I5Pu2 (C2/c, no. 15)
functional: r2SCAN+U
resistivity–mean free path product along the worst axis: 583 ×10⁻¹⁶ Ω m²
transport spin polarization: 100 %